compound; symmetry; case; functional; magnetic moment per atom [μB/atom]
L10 FeNi; -; (110) surface, 8.7 Å film; AM05; 1.68
TiAu2; I4/mmm; (001) surface, 8.5 Å film; PBEsol; 0.06
rhombohedral chromium cobalt oxide CrCo3O8; R-3m; atomically thin sheet, 2 layers; PBE+D3(BJ); 0.26
CrZn2Te3; Imm2; (010) surface, 19.8 Å film; PBE; 0.67
VOCl; Pmmn; -; LDA+U; 0.67
orthorhombic intermetallic Co3Pd; Imm2; -; PBE; 1.39
MnZnSe2; P-3m1; (10-10) surface, 6.5 Å film; PBEsol; 1.21
monoclinic intermetallic Co2Ir7Ag2Cu; Pm; -; PBEsol; 0.34
IrCo4; C2/m; -; PBE; 1.39
rhombohedral intermetallic CoCu; R-3m; (11-20) surface, 7.5 Å film; PBE; 0.86
tetragonal intermetallic Mn2CoPd; P4/mmm; (110) surface, 8.3 Å film; vdW-DF2; 2.28
L12-ordered Fe3Pt; -; (111) surface, 6.5 Å film; vdW-DF-cx; 2.28
Au; -; (110) film, about 9 Å thick, with Ni for the outermost Au; LDA; 0.17
rhombohedral titanium iridium oxide TiIrO3; R3c; -; LDA; 0.00
monoclinic niobium titanium vanadium oxide Nb2TiVO8; Cm; -; PBEsol; 0.19
orthorhombic titanium vanadium oxide TiVO4; Cmmm; (010) surface, 6.6 Å film; PBEsol; 0.17
FeNiTlTe2; F222; -; PBEsol; 0.49
EuIn2Bi2; P-3m1; -; r²SCAN; 1.43
rhombohedral NaCrSSe; R3m; (11-20) surface, 3.7 Å film; PBE; 0.75
CuRu3; Pm-3m; (111) surface, 4.3 Å film; PBE; 0.30
trigonal intermetallic Fe2PtNi9; P-3m1; (0001) surface, 12.4 Å film; PBE; 1.00
tetragonal intermetallic Fe5Rh2Pd3; P4/mmm; -; PBE; 1.68
Fe; -; film with its surfaces parallel to the (111) planes, about 7 Å thick, with Ru for the outermost Fe; PBEsol; 1.87
PbO-type FeTe; -; atomically thin sheet, 3 layers; PBE+D3(BJ); 0.99
LiVF3; R3c; -; PBEsol; 0.60
K4MnZnTe4; I222; -; PBE; 0.50
Fe3CoPdNi; Cm; (010) surface, 7.2 Å film; PBEsol; 1.84
AlCu; -; (100) film, about 11 Å thick, with Ti for the outermost Al; LDA; 0.00
Ni2Ga2S4Br3Cl; -; atomically thin sheet; LDA; 0.00
cobalt silicide CoSi2; -; film with its surfaces parallel to the (111) planes, about 9 Å thick, with W for the outermost Si; optB88-vdW; 0.10
monoclinic MnSbS2Br; C2/m; (010) surface, 5.7 Å film; PBE; 0.93
intermetallic FeCo2; -; film with its surfaces parallel to the (0001) planes, about 12 Å thick ({111} on the underlying cubic axes), with Pd for the outermost Co; PW91; 1.53